{"formula": "face-centered cubic aluminum", "xc": "r2SCAN meta-GGA", "share of the positive part of the expansion at 300 K that modes with a negative Grüneisen parameter cancel, by r2SCAN [%]": 0.00, "mean linear thermal expansion at 300 K in the full quasi-harmonic approximation by r2SCAN [10⁻⁶/K]": 18.6, "experiment": "linear thermal expansion coefficient 23.9 10⁻⁶/K (fcc, 293 K)"}
{"formula": "CaPt₃O₆", "sg": "Immm", "xc": "r2SCAN meta-GGA", "share of the positive part of the expansion at 300 K that modes with a negative Grüneisen parameter cancel, by r2SCAN [%]": 0.00, "mean linear thermal expansion at 300 K in the full quasi-harmonic approximation by r2SCAN [10⁻⁶/K]": 7.7}